- NiB4 (space group Cm, #8): r²SCAN L* value 66, a* -1, CIELAB b* 0.00, C*_ab 1
- MgPd2Al9 (space group I41/amd): r²SCAN L* value 88, a* -1, CIELAB b* 1, C*_ab 2
- NiCu6Au5 (space group Cmmm): r²SCAN L* value 84, a* 1, CIELAB b* 9, C*_ab 9
- LuIn2Sn (space group P4/mmm, #123): r²SCAN L* value 87, a* -1, CIELAB b* 0.00, C*_ab 1
- SrMgIrO6 (space group P312, #149): r²SCAN L* value 73, a* -6, CIELAB b* -2, C*_ab 6
- PdIn4 (space group P4/mmm, #123): r²SCAN L* value 90, a* 1, CIELAB b* -1, C*_ab 2
- CaLa3Al8 (space group P3m1): r²SCAN L* value 83, a* -1, CIELAB b* -1, C*_ab 1
- EuC10 (space group Im-3, #204): r²SCAN L* value 73, a* 0.00, CIELAB b* 9, C*_ab 9
- Ni2Te3 (space group R-3c, #167): r²SCAN L* value 83, a* 2, CIELAB b* 6, C*_ab 6
- Ti3Se2S4 (space group P3m1): r2SCAN+rVV10 L* value 69, a* -1, CIELAB b* 18, C*_ab 18
- NiPt (space group R-3m, #166): r²SCAN L* value 87, a* 0.00, CIELAB b* 3, C*_ab 3
- Zr2VPdN (space group P4/mmm, #123): r²SCAN L* value 77, a* -2, CIELAB b* 2, C*_ab 3
- Ni5In3Ge2 (space group Cmcm, #63): r²SCAN L* value 74, a* 3, CIELAB b* 4, C*_ab 5
- Sc2Zn2Sn (space group P4/mbm): r²SCAN L* value 76, a* 2, CIELAB b* 1, C*_ab 2
- Sr2PtZn2 (space group C2/m, #12): r²SCAN L* value 76, a* 2, CIELAB b* -2, C*_ab 3
- CaRhSi3 (space group I4mm, #107): r²SCAN L* value 78, a* 8, CIELAB b* 4, C*_ab 9
- Zr2Al (space group Cmcm, #63): r²SCAN L* value 80, a* -1, CIELAB b* 2, C*_ab 2
- Ni12AlSb3 (space group P4/mmm): r²SCAN L* value 83, a* 1, CIELAB b* 11, C*_ab 11
- Ca4Pd2Zn3 (space group C2/m, #12): r²SCAN L* value 86, a* 0.00, CIELAB b* 9, C*_ab 9
- Ni3CoTe8 (space group C2/m, #12): r2SCAN+rVV10 L* value 82, a* 0.00, CIELAB b* 6, C*_ab 6
- TaV3Ga2 (space group C2/m): r²SCAN L* value 78, a* 0.00, CIELAB b* 1, C*_ab 1
- Y2Pd3PtAl4 (space group P-4m2, #115): r²SCAN L* value 82, a* 4, CIELAB b* 16, C*_ab 17
- LaYCoCu (space group Amm2, #38): r²SCAN L* value 79, a* 0.00, CIELAB b* 5, C*_ab 5
- Cu3GeSe4 (space group I-42m, #121): r²SCAN L* value 55, a* 5, CIELAB b* -2, C*_ab 5